First-principles data

Task: estimate the HSE06 on r2SCAN geometries result for Ia-3 In$_{2}$O$_{3}$ with 9.5×10²⁰ P atoms/cm³ occupying 3.12% of the In positions (ordered array of neutral impurities, 6 nearest-neighbor O, pure host's r2SCAN lattice, local symmetry 2, spin-orbit coupling neglected) (remark: not checked against measurements).
Answer: shift of the valence band edge on doping (aligned at the host's cores) -0.072 eV, spectral weight kept by the valence band edge 79 %, share of the valence band edge on P 0.0 %, shift of the conduction band edge on doping (aligned at the host's cores) -0.326 eV, spectral weight kept by the conduction band edge 91 % and share of the conduction band edge on P 0.7 %

Q: What does LAK on r2SCAN+rVV10 geometries give for 2H-WSe$_{2}$ (space group P63/mmc) with O replacing 1% of the Se atoms (3.2×10²⁰ cm⁻³) (ordered uncharged dopants in a bulk layered crystal, r2SCAN+rVV10-optimized lattice of the undoped material, spin-orbit effects ignored) (remark: not checked against measurements)?
A: The shift of the valence band edge on doping (aligned at the host's cores) is 0.021 eV, the spectral weight kept by the valence band edge is 98 %, the share of the valence band edge on O is 0.7 %, the shift of the conduction band edge on doping (aligned at the host's cores) is 0.017 eV, the spectral weight kept by the conduction band edge is 97 % and the share of the conduction band edge on O is 0.2 %.

Q: What does LAK on r2SCAN geometries give for ZnSe (F-43m) at a substitutional In doping level of 3.4×10²⁰ cm⁻³ (Zn-site dopant fraction x = 1.56%) (periodic neutral impurities, r2SCAN lattice of the undoped host, spin-orbit coupling neglected) (remark: not checked against measurements; its carriers are neither clearly free nor bound)?
A: The shift of the valence band edge on doping (aligned at the host's cores) is -0.011 eV, the spectral weight kept by the valence band edge is 99 %, the share of the valence band edge on In is 0.2 %, the spin splitting of the valence band edge (minority minus majority) is 0.003 eV, the shift of the conduction band edge on doping (aligned at the host's cores) is -0.083 eV and the spectral weight kept by the conduction band edge is 86 %.

Task: estimate the LAK on r2SCAN geometries result for InP (F-43m) with F on 3.12% of the P sites (6.1×10²⁰ cm⁻³) (periodic array of neutral dopants, at the undoped r2SCAN+rVV10 lattice, site symmetry mm2, no spin-orbit coupling) (remark: not checked against measurements; another form is close in energy, and other methods may prefer it).
Answer: shift of the valence band edge on doping (aligned at the host's cores) -0.053 eV, spectral weight kept by the valence band edge 88 %, share of the valence band edge on F 0.4 %, shift of the conduction band edge on doping (aligned at the host's cores) 0.121 eV, spectral weight kept by the conduction band edge 81 % and share of the conduction band edge on F 0.1 %

Task: estimate the r2SCAN result for InP (F-43m) at a substitutional Hf doping level of 6.1×10²⁰ cm⁻³ (In-site dopant fraction x = 3.12%) (regular array of uncharged dopant atoms, r2SCAN+rVV10-optimized cell of the undoped host, spin-orbit effects omitted) (remark: not checked against measurements; dopant states pin the Fermi level, so the carrier count is an estimate).
Answer: shift of the valence band edge on doping (aligned at the host's cores) -0.102 eV, spectral weight kept by the valence band edge 92 %, share of the valence band edge on Hf 2.0 %, spin splitting of the valence band edge (minority minus majority) 0.008 eV, shift of the conduction band edge on doping (aligned at the host's cores) 0.046 eV and spectral weight kept by the conduction band edge 97 %

Q: What does TASK on r2SCAN geometries give for W-substituted R3m InGaZnO$_{4}$ (Ga-site fraction 6.25%, dopant density 7.7×10²⁰ cm⁻³) (Ga–Zn layer-segregated crystal, periodically repeated neutral dopant, fixed undoped r2SCAN cell, 3m-symmetric site, no spin–orbit coupling) (remark: not checked against measurements; another form is close in energy, and other methods may prefer it)?
A: The shift of the valence band edge on doping (aligned at the host's cores) is -0.030 eV, the spectral weight kept by the valence band edge is 95 %, the share of the valence band edge on W is 0.2 %, the spin splitting of the valence band edge (minority minus majority) is 0.009 eV, the shift of the conduction band edge on doping (aligned at the host's cores) is -0.020 eV and the spectral weight kept by the conduction band edge is 99 %.

Q: What does r2SCAN give for GaAs (F-43m) at a substitutional Sc doping level of 6.9×10²⁰ cm⁻³ (Ga-site dopant fraction x = 3.12%) (periodic neutral impurities, r2SCAN lattice of the undoped host, spin-orbit coupling neglected) (remark: not checked against measurements)?
A: The shift of the valence band edge on doping (aligned at the host's cores) is -0.073 eV, the spectral weight kept by the valence band edge is 96 %, the share of the valence band edge on Sc is 4.0 %, the shift of the conduction band edge on doping (aligned at the host's cores) is 0.047 eV, the spectral weight kept by the conduction band edge is 91 % and the share of the conduction band edge on Sc is 0.1 %.

Q: What does r2SCAN on r2SCAN+rVV10 geometries give for Zn_In-substituted γ-InSe (R3m) at an Zn fraction of 6.25% on the In site, 1.1×10²¹ cm⁻³ (bulk, supercell with neutral dopants, site next to 3 Se and 1 In in the lower (−z) half-layer, fixed undoped r2SCAN+rVV10 lattice, Wyckoff site symmetry 3m, spin-orbit coupling omitted) (remark: not checked against measurements; another form is close in energy, and other methods may prefer it)?
A: The shift of the valence band edge on doping (aligned at the host's cores) is 0.181 eV, the spectral weight kept by the valence band edge is 93 %, the share of the valence band edge on Zn is 2.2 %, the spin splitting of the valence band edge (minority minus majority) is 0.053 eV, the shift of the conduction band edge on doping (aligned at the host's cores) is 0.093 eV and the spectral weight kept by the conduction band edge is 96 %.